First-principles data

When LuGaTe3 (Cmc2_1, No. 36) is calculated with rVV10, the shear modulus (Hill average) is 13.09 GPa, the Young's modulus (Hill average) is 33.92 GPa and the Poisson's ratio (Hill average) is 0.295. When ordered In0.5Ga0.5P0.5Sb0.5 (P222_1, No. 17) is calculated with PET-OMAD-S (machine-learned potential), the shear modulus (Hill average) is 26.52 GPa, the Young's modulus (Hill average) is 68.67 GPa, the Poisson's ratio (Hill average) is 0.295, the Vickers hardness (empirical estimate) is 4.004 GPa, the longitudinal speed of sound in a polycrystal is 4.176 km/s and the transverse speed of sound in a polycrystal is 2.252 km/s. When Zn4OTe2S (P-42m) is calculated with SevenNet-0 (machine-learned potential), the shear modulus (Hill average) is 13.96 GPa, the Young's modulus (Hill average) is 38.83 GPa, the highest zone-centre vibration of the computed cell is 285.0 cm⁻¹, the energy of mixing from Zn4OS3 and Zn4OTe3 in the P-43m structure is 38.97 meV/atom, the Poisson's ratio (Hill average) is 0.391 and the longitudinal speed of sound in a polycrystal is 3.859 km/s. When TaW2N3 (P31m, No. 157) is calculated with PET-OMAD-S (machine-learned potential), the shear modulus (Hill average) is 66.05 GPa, the Young's modulus (Hill average) is 183.4 GPa, the elastic constant C11 is 325.6 GPa, the elastic constant C12 is 199.7 GPa, the elastic constant C13 is 252.4 GPa and the elastic constant C33 is 523.0 GPa. When SrRhP (P-6m2, No. 187) is calculated with MACE-MPA-0 (machine-learned potential), the shear modulus (Hill average) is 32.56 GPa, the Young's modulus (Hill average) is 86.99 GPa, the elastic constant C11 is 149.5 GPa, the elastic constant C12 is 101.4 GPa, the elastic constant C13 is 41.77 GPa and the elastic constant C33 is 139.3 GPa. We ran PET-OMAD-S (machine-learned potential) on ordered MgS0.2Te0.8 (I-4m2, No. 119) and found that its shear modulus (Hill average) is 12.31 GPa, its Young's modulus (Hill average) is 33.32 GPa, its elastic constant C11 is 59.18 GPa, its elastic constant C12 is 24.84 GPa, its elastic constant C13 is 32.68 GPa and its elastic constant C33 is 43.56 GPa. When Sc2Zr2BiSb (I4mm, No. 107) is calculated with PET-OMat-S (machine-learned potential), the shear modulus (Hill average) is 30.07 GPa, the Young's modulus (Hill average) is 80.07 GPa, the elastic constant C11 is 106.2 GPa, the elastic constant C12 is 69.08 GPa, the elastic constant C13 is 56.09 GPa and the elastic constant C33 is 140.1 GPa. We ran PBEsol on SrCoF6 (R-3m) (remark: doubtful) and found that its shear modulus (Hill average) is 24.43 GPa, its Young's modulus (Hill average) is 64.93 GPa, its elastic constant C11 is 84.17 GPa, its elastic constant C12 is 50.48 GPa, its elastic constant C13 is 41.34 GPa and its elastic constant C33 is 144.9 GPa.